First-principles data

Formula & Symmetry & Functional & Elastic modulus C$_{44}$ [GPa] & Voigt-Reuss-Hill Poisson ratio ν$_{VRH}$ & Polycrystalline longitudinal sound velocity [km/s] & Polycrystalline transverse sound velocity [km/s] & θ$_{D}$ from the mean sound velocity [K] \\
\hline
scandium yttrium nitride (Sc$_{5}$YN$_{6}$) & P4/mmm & PET-OMat-S+D3(BJ) (machine-learned potential) & 151.2 & 0.188 & 9.192 & 5.696 & 821.2 \\
AuAlSiSe$_{4}$ & I$\bar{4}$ & MACE-MPA-0 (machine-learned potential) & 18.82 & 0.311 & 3.312 & 1.733 & 197.6 \\